First-principles data

According to rev-vdW-DF2, Ru(tmm)(CO)3 adsorbed on Ru(0001) precovered with 10.1 H per nm² (1.59 nm² cell, tmm: trimethylenemethane) (remark: an adsorbed state may be short-lived; the search may have missed a lower arrangement of the layer) has a Bader net charge Q_ads of -0.60 e, a work function shift upon adsorption of -0.25 eV and a highest unscaled harmonic adsorbate frequency ω_max of 3117 cm-1.